First-principles data

crystal & space group & functional & result & experiment \\
\hline
VMnFeSi & F-43m & DFT (r2SCAN) & density 7.25 g/cm³; energy above competing phases -29 meV/atom; cohesive energy 4.72 eV/atom & - \\
Gd2AsO2 & Cmce & DFT (r2SCAN) & density 7.13 g/cm³; energy above competing phases 46 meV/atom; cohesive energy 6.23 eV/atom & - \\
Cu2Sc2O2SeS & P4mm & DFT (r2SCAN) & density 5.29 g/cm³; energy above competing phases 92 meV/atom; cohesive energy 5.42 eV/atom & - \\
Hg$_{2}$CdZnS$_{4}$ & I$\bar{4}$ & r2SCAN+rVV10 & density 6.19 g/cm³; energy above competing phases 28 meV/atom; cohesive energy 2.63 eV/atom & - \\
Heusler LuNi$_{2}$Sn & - & DFT (r2SCAN) & density 10.67 g/cm³; energy above competing phases 46 meV/atom; cohesive energy 4.66 eV/atom; states at Fermi level 0.59 per eV per atom & - \\
KBaBi & Pnma & optB88-vdW & density 5.06 g/cm³; energy above competing phases 42 meV/atom & - \\
ScNb$_{5}$C$_{6}$ & P4/mmm & DFT (r2SCAN) & density 7.07 g/cm³; energy above competing phases 37 meV/atom; cohesive energy 7.50 eV/atom; states at Fermi level 0.30 per eV per atom & - \\
CoTi$_{4}$N$_{3}$ & P6$_{3}$/mmc & DFT (r2SCAN) & density 5.69 g/cm³; energy above competing phases 100 meV/atom; cohesive energy 6.20 eV/atom; states at Fermi level 0.61 per eV per atom & - \\
Pt$_{5}$BeSi$_{2}$ & P4/nmm & DFT (r2SCAN) & density 14.95 g/cm³; energy above competing phases 19 meV/atom; cohesive energy 5.94 eV/atom; states at Fermi level 0.24 per eV per atom & - \\
Pt$_{2}$Be$_{2}$Tl & I4/mmm & DFT (r2SCAN) & density 12.55 g/cm³; energy above competing phases 393 meV/atom; cohesive energy 4.43 eV/atom; states at Fermi level 0.25 per eV per atom & - \\
Hf$_{2}$CN & P4/mmm & DFT (r2SCAN) & density 13.23 g/cm³; energy above competing phases 11 meV/atom; cohesive energy 7.89 eV/atom; states at Fermi level 0.21 per eV per atom & - \\
Cs$_{3}$NiO$_{2}$(O$_{2}$) & P2$_{1}$/c & r2SCAN+U & density 4.22 g/cm³ & - \\
NaBiTe$_{2}$ & R$\bar{3}$m & r2SCAN+rVV10 & density 6.27 g/cm³; energy above competing phases -62 meV/atom; cohesive energy 2.82 eV/atom & - \\
orthorhombic Bi$_{2}$WO$_{6}$ & Pca2$_{1}$ & DFT (r2SCAN) & density 9.28 g/cm³; energy above competing phases -44 meV/atom; cohesive energy 5.11 eV/atom & density = 9.5 g/cm³ \\
Na3Cu2AuO6 & C2/m & r2SCAN+U & density 5.57 g/cm³; energy above competing phases 32 meV/atom & - \\
TaTe & Pnma & DFT (r2SCAN) & density 11.62 g/cm³; cohesive energy 5.21 eV/atom; states at Fermi level 0.288 per eV per atom & - \\